| crystal | case | theory | remark | result |
|---|---|---|---|---|
| amorphous TiO2 with 4.1 OH per nm² | MoO2Cl2 adsorbed on a full inhibitor layer of acetylacetone (enol) (bound by Hacac + OH* → C5H7O2* + H2O; 2.0 per nm²), less one molecule per cell,, 1.46 nm² cell | r2SCAN+rVV10 | not checked against measurements; a better pose may have been missed; one patch of a glass that a learned potential made | E_ads of the molecule (negative = bound) -1.12 eV |
| production of NH2⁻ plus Ru(NH2) by dissociative attachment of a free electron to vapor-phase Ru(NH2)2 | - | r2SCAN-D4//ωB97X-D3(BJ) | not checked against measurements; a ground state's spin is unsure | thermodynamic threshold (T = 0 K) 2.67 eV |
| Si–N bond cleavage in the silicon nitride cluster model SiF3-N(SiH3)2 by F⁻ with NH4⁺ in aqueous solution | 3 further explicit waters, etchant at 1 mol/L, its parts already together, associative path | ωB97M-V/C-PCM//B3LYP-D4 | this method missed its lab check; ωB97M-V's Si-N barriers are far below those from measured etch rates | effective activation Gibbs energy at 25 °C (maximum rise above the lowest preceding minimum, reactants included) 40.3 kJ/mol; common logarithm of the transition-state theory (TST) rate per bond per second with 1 molar pre-associated etchant at 25 °C 5.7 |
| *CH3CH2CH2 → *CH3CH2CH + *H on the Ni/Si-terminated NiSi(111) facet | - | RPBE//rev-vdW-DF2 | the barrier may be too low, as DFT didn't follow the whole path | activation energy from the adsorbed reactant 1.47 eV |
| 6.25 cat.% Al + 3.12 cat.% Ti co-doped tetragonal HfO2 (P42/nmc) with compensating O vacancies on 1.56% of O sites | stress-free, one quasi-random Hf29Al2TiO63 cell | r2SCAN+rVV10 | the tetragonal cell is distorted, and is tetragonal only on average | calculated density 9.936 g/cm³; effective IR-active phonon frequency 264 cm^-1 |
| InGaZnO4 (amorphous) | Ga atom (bonded to 4 O; 3.97 Å from the defect) at interstitial H (charge -1; as H on metal; nearest metals Zn at 1.6 Å, In at 2.1 Å, Zn at 2.8 Å, In at 3.0 Å and Ga at 3.3 Å) | LAK on r2SCAN geometries | such values missed their lab check; a learned potential made the glass; usually not the lowest form at this charge | NQCC C_Q for Ga-71 6.1 MHz |
| amorphous Si3N4 with 4.3 NH2 and 4.3 NH per nm² | MoOF4 adsorbed on a full inhibitor layer of acetic acid (bound by AcOH + NH2* → C2H3O2* + NH3; 4.3 per nm²), less one molecule per cell,, 1.16 nm² cell | transition-state theory on r2SCAN+rVV10 | not checked against measurements; one patch of a glass that a learned potential made; the slab has a lower form; with estimated vibrations | activation energy of non-dissociative desorption at 400 °C (Arrhenius) 1.24 eV; log10(A_des / s⁻¹) for molecular desorption at 400 °C 17.0; log10 k_des (k_des in s⁻¹) for desorption of the intact molecule at 250 °C 5.0; log10 k_des (k_des in s⁻¹) for desorption of the intact molecule at 400 °C 7.7; log10 k_des (k_des in s⁻¹) for desorption of the intact molecule at 550 °C 9.4 |
| free pair of neutral nitrogen and germanium atoms | lowest electronic state found, relative to the separate atoms | scalar-relativistic ωB97M-V | not checked against measurements | interaction energy ΔE_int at 0.9 Å 54.43 eV; interaction energy ΔE_int at 1 Å 31.12 eV; interaction energy ΔE_int at 1.1 Å 16.31 eV; interaction energy ΔE_int at 1.2 Å 7.173 eV; interaction energy ΔE_int at 1.3 Å 1.752 eV; interaction energy ΔE_int at 1.4 Å -1.284 eV |